Within r²SCAN, an O atom (bonded to 2 Ga and 1 Zn; 3.10 Å from the defect) at an O vacancy holding one H (charge -1; as H on metal; the missing O was bonded to 4 Zn; nearest metals Zn at 1.6 Å, Zn at 1.8 Å, Zn at 1.9 Å, Zn at 2.1 Å and Zn at 2.9 Å) in amorphous Ga-Zn oxide (Ga:Zn = 1:2) (remark: such values missed their lab check; a learned potential made the glass; it may ionize in a larger cell; metals trap two of the electrons, and in HSE06 such forms are almost never as stable as charge +1) is found to have a quadrupole coupling C_Q of ¹⁷O of 4.29 MHz and a field-gradient asymmetry η of 0.18. Within optB88-vdW//rev-vdW-DF2, HCO* on mixed Ru/Si-terminated RuSi(110) (CsCl structure) (remark: the same calculation in rev-vdW-DF2 missed its lab check) is found to have a formation energy (against CH4(g), H2O(g) and H2(g)) of 1.65 eV. Within r²SCAN, Ta at the coincidence interface of Ru(0001) with Si-terminated 3C-SiC(111) (one solute atom per 0.76 nm², matched at 4:3 surface cells, rotated by 30°, SiC strained by 1.4% and 1.4%) (remark: this method missed its lab check; an idealized interface, with no sites tried inside the SiC; a lower, rearranged form on a fracture surface isn't counted) is found to have a Rice-Wang change in the work of separation per solute atom (negative if embrittling) (solute on the Ru fracture surface) of 0.50 eV and a change in the work of separation per area (solute on the Ru fracture surface) of 0.11 J/m². The reaction MoO2Cl2 → MoOCl2* + O* at a full inhibitor layer of pyrrole (bound by pyrrole → C4H4N* + ½ H2; 4.6 per nm²) on bare Mo(110) (1.54 nm² cell, gas at 10 Pa) was studied in transition-state theory on r2SCAN+rVV10 (remark: not checked against measurements; from a constrained structure, not a true saddle; includes a rearrangement of the surface; the adsorbed precursor is ionized, so this holds only at about one per cell; the inhibitors move aside, over an unknown barrier; the product can fall back, so it assumes a further step that takes 1 s; the top may be a constrained point on the way into the layer; with estimated vibrations), where its log10 of the net rate per site in s⁻¹, ignoring competing reactions (250 °C) equals 2.9, its log10 of the net rate per site in s⁻¹, ignoring competing reactions (400 °C) equals -0.6 and its log10 of the net rate per site in s⁻¹, ignoring competing reactions (550 °C) equals -3.0.